{"compound": "Cu4HfTe4", "space_group": "I-42m", "method": "HSE06 with spin–orbit coupling", "900 K conductivity-to-relaxation-time ratio (undoped) [×10¹⁸ per Ω m s]": 7.7e-05}
{"compound": "La₅Y₃O₁₂", "space_group": "I2₁2₁2₁", "method": "r2SCAN meta-GGA", "RMS atomic displacement (La, a axis, 298 K) [Å]": 0.069, "square root of the b-axis mean-square displacement of La at 298 K [Å]": 0.069, "square root of the c-axis mean-square displacement (MSD) of La at 298 K [Å]": 0.070, "RMS atomic displacement (Y, a axis, 298 K) [Å]": 0.070, "square root of the b-axis mean-square displacement of Y at 298 K [Å]": 0.070, "square root of the c-axis mean-square displacement (MSD) of Y at 298 K [Å]": 0.068}